Simulation summary

amorphous HfO₂ with 6.7 OH per 100 Å² of surface, reaction OctPO3H2 → C8H18O3P* + H* (by O-H scission; OctPO3H2 = octylphosphonic acid), in-plane cell area 2.39 nm², pressure of the gas 10 Pa by transition-state theory on ωB97M-V//r²SCAN+rVV10 (remark: r2SCAN+rVV10 missed its lab check on sticking probabilities; a lower path may exist; one patch of a glass that a learned potential made; with estimated vibrations) → lg(k/s⁻¹) for the reaction starting from the adsorbed state, 250 °C 12.7
bare molybdenum(110), reaction C4H10N* → C4H9* + HN* at a full inhibitor layer of butylamine (bound by BuNH2 → C4H10N* + ½ H2; 5.9 per nm²), cell footprint 1.54 nm² by transition-state theory on r²SCAN+rVV10 (remark: this method missed its lab check on layers' densities and losses; the loss may only thin the layer; the products may lie far above their lowest places; the top and products are at different molecules of the layer; with estimated vibrations) → log10 of the net turnover frequency in s⁻¹ at 450 °C, neglecting competing reactions 4.6
amorphous SiO2 with 4.1 OH per nm², reaction O-H* + Ru(PhEt)(Et-chd) → O-Ru(PhEt)(Et-chd·H)* (Ru(PhEt)(Et-chd) = (1-ethyl-1,4-cyclohexadiene)(ethylbenzene)ruthenium) at a full inhibitor layer of trimethoxy(propyl)silane (bound by Si(nPr)(OMe)3 + H* → SiC5H13O2* + CH4O; 2.8 per nm²), 1.45 nm² cell, gas at 10 Pa by transition-state theory on HSE06-D3(BJ)//r²SCAN+rVV10 (remark: not checked against measurements; a structure isn't fully relaxed; from a constrained structure, not a true saddle; one patch of a glass that a learned potential made; the slab has a lower form; with estimated vibrations) → lg(k/s⁻¹) for the reaction starting from the adsorbed state, 250 °C -48.8
bare TiN(100), reaction Mo(cht)(CO)3 → C10H7MoO3* + H* (by C-H scission, on the surface's metal atoms; Mo(cht)(CO)3 = tricarbonyl(cycloheptatriene)molybdenum) at a full inhibitor layer of trimethoxy(propyl)silane (bound by Si(nPr)(OMe)3 → SiC5H13O2* + CH3O*; 1.7 per nm²), less one molecule per cell,, 1.78 nm² cell by r²SCAN+rVV10 (remark: not checked against measurements; from a constrained structure, not a true saddle) → E_TS − E(separated reactants) -0.12 eV, ΔE‡ (from the adsorbed state) 1.89 eV, transition-state energy difference between the inhibited and uninhibited surfaces (inhibited − uninhibited, each at its best site) 0.59 eV
hydroxylated hexagonal La2O3(0001), with 10.0 OH per nm², MoO2Cl2 adsorbed on a full inhibitor layer of butanethiol (bound by BuSH + OH* → C4H9S* + H2O; 5.8 per nm²), 1.20 nm² cell by r²SCAN+rVV10 (remark: the slab has a lower form; the surface has many forms, and lower ones may exist) → shortest distance from the molecule's Mo to an inhibitor's C 3.64 Å, height of the precursor's Mo relative to the undisturbed layer's topmost non-H atom 2.6 Å, Bader charge of the adsorbate -0.01 e
a-MoO₃ with 4.1 OH/nm² (Mo native oxide model), reaction Ru(tmm)(CO)3 → Ru(tmm)(CO)2* + CO (Ru(tmm)(CO)3 = tricarbonyl(trimethylenemethane)ruthenium) at a full inhibitor layer of butanethiol (bound by BuSH + OH* → C4H9S* + H2O; 4.1 per nm²), less one molecule per cell,, cell footprint 1.46 nm² by r²SCAN+rVV10 (remark: not checked against measurements; from a constrained structure, not a true saddle; one patch of a glass that a learned potential made) → E_TS − E(separated reactants) 1.38 eV, ΔE‡ (from the adsorbed state) 2.15 eV, transition-state energy difference between the inhibited and uninhibited surfaces (inhibited − uninhibited, each at its best site) 0.58 eV
bare ruthenium(101̄0), reaction RuO4 → RuO3* + O*, in-plane cell area 0.92 nm², pressure of the gas 10 Pa by transition-state theory on rev-vdW-DF2//r²SCAN+rVV10 (remark: this method missed its lab check on sticking probabilities; a bond of the adsorbed molecule is much longer than in the gas; a higher saddle may lie on the way; its electronic state is in doubt; other bonds change too; r2SCAN+rVV10's magnetism here may be an artefact) → Arrhenius activation energy at 250 °C, relative to the adsorbed state 0.54 eV, lg(k/s⁻¹) for the reaction starting from the adsorbed state, 250 °C 7.9, lg(r_f / s⁻¹) per site, reverse reaction excluded, T = 250 °C 4.3
Si(100)-(2×1) with H-Si-Si-H surface dimers (one H per dimer atom), reaction Si-H* + Ru(dmpd)2 → Si-Ru(dmpd)* + Hdmpd (with further changes of bonds; Ru(dmpd)2 = bis(2,4-dimethylpentadienyl)ruthenium), in-plane cell area 1.18 nm², pressure of the gas 10 Pa by transition-state theory on optB88-vdW//r²SCAN+rVV10 (remark: r2SCAN+rVV10 missed its lab check on sticking probabilities; a lower path may exist; crowded by its periodic images; the saddle may be that of another motion) → lg(k/s⁻¹) for the reaction starting from the adsorbed state, 250 °C 2.2, common logarithm of the rate coefficient for the reverse process (per second) at 250 °C 3.7, log10 of the probability of reaction per gas-surface collision at 250 °C -8.5
bare platinum(111), HfCl4 adsorbed on a full inhibitor layer of butylphosphonic acid (bound by BuPO3H2 → PC4H10O3* + ½ H2; 4.8 per nm²), in-plane cell area 1.67 nm², pressure of the gas 10 Pa by transition-state theory on rev-vdW-DF2//r²SCAN+rVV10 (remark: not checked against measurements; with estimated vibrations) → log10 θ_eq of the intact molecule at 250 °C, neglecting reactions -6.8
bare Cu(111), reaction HfCp(NMe2)3 → Hf(C5H5)(NMe2)2* + NMe2* (HfCp(NMe2)3 = (cyclopentadienyl)tris(dimethylamido)hafnium) at a full inhibitor layer of (dimethylamino)dimethyl(octyl)silane (bound by SiMe2(nOct)(NMe2) → SiC12H28N* + ½ H2; 1.3 per nm²), 1.48 nm² cell by r²SCAN+rVV10 (remark: an unconfirmed saddle) → reacting Hf···N separation at the transition state 2.77 Å, reacting N···Cu separation at the transition state 2.82 Å
bare tungsten(110), reaction C7H18NO2Si* → C3H8N* + C4H10O2Si* at a full inhibitor layer of (3-aminopropyl)triethoxysilane (bound by APTES → SiC7H18NO2* + C2H5O*; 1.3 per nm²), cell footprint 1.48 nm² by rev-vdW-DF2//r²SCAN+rVV10 (remark: r2SCAN+rVV10 missed its lab check on layers' densities and losses) → activation energy barrier 0.75 eV
bare Rh(111), reaction [C4H9S]* + HfCl4 → Cl* + [C4H9S]HfCl3 at a full inhibitor layer of butanethiol (bound by BuSH → C4H9S* + ½ H2; 7.0 per nm²), 0.99 nm² cell by optB88-vdW//r²SCAN+rVV10 (remark: not checked against measurements; an inhibitor lifts off the surface, over an unknown barrier; from a constrained structure, not a true saddle; its electronic state is in doubt; r2SCAN+rVV10's magnetism here may be an artefact) → E_TS − E(separated reactants) 3.16 eV, ΔE‡ (from the adsorbed state) 3.54 eV
Si₀.₅Ge₀.₅(100) with OH on the Si end and H on the Ge end of each dimer, placed on alternate sides of the row, reaction O-H* + HfCl4 → O-HfCl3* + HCl at a full inhibitor layer of (dimethylamino)trimethylsilane (bound by SiMe3(NMe2) + H* → SiC3H9* + C2H7N; 3.3 per nm²), less one molecule per cell,, cell footprint 1.22 nm² by ωB97M-V//r²SCAN+rVV10 (remark: not checked against measurements; one random arrangement of the alloy) → E_TS − E(separated reactants) -0.36 eV, ΔE‡ (from the adsorbed state) 0.97 eV, transition-state energy difference between the inhibited and uninhibited surfaces (inhibited − uninhibited, each at its best site) 0.08 eV, adsorbed-product state energy with respect to the isolated reactants -0.60 eV, E(separated products) − E(separated reactants) -0.33 eV
amorphous TiO₂ (4.1 OH per nm²) after chemisorption of Mo(PhEt)2 as O-Mo(PhEt)(PhEt·H)* at O-H* sites, with no ligand released, reaction Mo(PhEt)(PhEt·H)* + H2 → MoH(PhEt)* + PhEt·H2, in-plane cell area 1.46 nm², pressure of the gas 10 Pa by transition-state theory on optB88-vdW//r²SCAN+rVV10 (remark: not checked against measurements; one patch of a glass that a learned potential made; other bonds change too; the precursor's own reaction is doubtful) → k_B T² d ln k_des/dT for the gaseous product at 250 °C 0.80 eV, log10 of the first-order rate constant for desorption of the gaseous product in s⁻¹ at 250 °C 11.4
hydroxylated wurtzite ZnO(0001), with 5.6 bridging OH per nm², reaction HfCl4 → HfCl3* + Cl* at a full inhibitor layer of (dimethylamino)trimethylsilane (bound by SiMe3(NMe2) + H* → SiC3H9* + C2H7N; 2.8 per nm²), less one molecule per cell,, 1.44 nm² cell, gas at 10 Pa by transition-state theory on HSE06-D3(BJ)//r²SCAN+rVV10 (remark: not checked against measurements; the polar slab has an unscreened field; with estimated vibrations) → lg(k/s⁻¹) for the reaction starting from the adsorbed state, 250 °C 7.1
w-CoO(0001) with a bridging OH density of 5.7 × 10¹⁴ cm⁻² (Co native oxide model), reaction Ru(tmm)(CO)3 → Ru(tmm)(CO)2* + CO (Ru(tmm)(CO)3 = tricarbonyl(trimethylenemethane)ruthenium) at a full inhibitor layer of ethanol (bound by EtOH + OH* → C2H5O* + H2O; 5.7 per nm²), less one molecule per cell,, in-plane cell area 1.40 nm², pressure of the gas 10 Pa by transition-state theory on HSE06-D3(BJ)//r²SCAN+rVV10 (remark: not checked against measurements; from a constrained structure, not a true saddle; with estimated vibrations) → log10 of the net turnover frequency in s⁻¹ at 150 °C, neglecting competing reactions -28.5, log10 of the net turnover frequency in s⁻¹ at 250 °C, neglecting competing reactions -23.2, log10 of the net turnover frequency in s⁻¹ at 350 °C, neglecting competing reactions -19.5
bare cubic TaN(100), distorted, reaction MoO2Br2 → MoO2Br* + Br*, cell footprint 1.54 nm² by optB88-vdW//r²SCAN+rVV10 (remark: not checked against measurements; a structure isn't fully relaxed; its electronic state is in doubt; other bonds change too; the ideal slab's distortion is peculiar to this cell) → energy of the adsorbed products relative to the separated reactants, with surface annealing -5.68 eV
β-Si3N4(0001) with 6.0 OH and 6.0 NH per nm², carrying the product of O-H* + Mo(NtBu)2(NMe2)2 → O-Mo(NtBu)2(NMe2)* + HNMe2, reaction Mo(NtBu)2(NMe2)* + H2 → MoH(NtBu)2* + HNMe2, in-plane cell area 1.50 nm², pressure of the gas 10 Pa by transition-state theory on HSE06-D3(BJ)//r²SCAN+rVV10 (remark: not checked against measurements; the adsorbed and transition states count from slightly different forms of the surface; the precursor's own reaction is doubtful; the reference surface relaxed to a lower form; the slab has a lower form) → log10 of the net turnover frequency in s⁻¹ at 150 °C, neglecting competing reactions -14.2, log10 of the net turnover frequency in s⁻¹ at 250 °C, neglecting competing reactions -11.0, log10 of the net turnover frequency in s⁻¹ at 350 °C, neglecting competing reactions -8.8, log10 of the net turnover frequency in s⁻¹ at 450 °C, neglecting competing reactions -7.2
bare cobalt(0001), reaction [C3H9O3Si]* + Ru(tmm)(CO)3 → [C3H9O3Si]Ru(tmm)(CO)2* + CO (Ru(tmm)(CO)3 = tricarbonyl(trimethylenemethane)ruthenium) at a full inhibitor layer of trimethoxy(propyl)silane (bound by Si(nPr)(OMe)3 → SiC6H15O3* + ½ H2; 1.4 per nm²), in-plane cell area 1.47 nm², pressure of the gas 10 Pa by transition-state theory on optB88-vdW//r²SCAN+rVV10 (remark: not checked against measurements; an upper limit; from a constrained structure, not a true saddle; the final products' energy is unknown; the true top may be higher; with estimated vibrations) → log10 of the net turnover frequency in s⁻¹ at 150 °C, neglecting competing reactions -21.0, log10 of the net turnover frequency in s⁻¹ at 250 °C, neglecting competing reactions -17.2, log10 of the net turnover frequency in s⁻¹ at 350 °C, neglecting competing reactions -14.6
amorphous Al₂O₃ with 7.2 OH per 100 Å² of surface, trimethylindium adsorbed on a full inhibitor layer of (dimethylamino)trimethylsilane (bound by SiMe3(NMe2) + H* → SiC3H9* + C2H7N; 2.7 per nm²), cell footprint 1.11 nm² by transition-state theory on optB88-vdW//r²SCAN+rVV10 (remark: not checked against measurements; one patch of a glass that a learned potential made; the slab has a lower form; with estimated vibrations) → activation energy of non-dissociative desorption at 250 °C (Arrhenius) 0.72 eV, log10 k_des (k_des in s⁻¹) for desorption of the intact molecule at 150 °C 7.7, log10 k_des (k_des in s⁻¹) for desorption of the intact molecule at 250 °C 9.4, log10 k_des (k_des in s⁻¹) for desorption of the intact molecule at 350 °C 10.5
Ge(100)-(2×1) with H-Ge-Ge-H surface dimers (one H per dimer atom), reaction Ge-H* + MoF6 → Ge-F* + MoHF5, cell footprint 1.28 nm² by rev-vdW-DF2//r²SCAN+rVV10 (remark: r2SCAN+rVV10 missed its lab check on barriers; a higher saddle may lie on the way; an electron probably moves on adsorption; the path was followed in a higher electronic state) → ΔE‡ (from the adsorbed state) 1.02 eV